First-principles data

Within r2SCAN+rVV10, BaC6 (P63/mmc, No. 194) is found to have a density of 4.09 g/cm³, a cohesive energy of 7.09 eV/atom and a states at Fermi level of 0.21 per eV per atom.

Within BEEF-vdW, La2TbAl6 (P6/mmm, No. 191) is found to have a density of 4.75 g/cm³ and a states at Fermi level of 0.42 per eV per atom.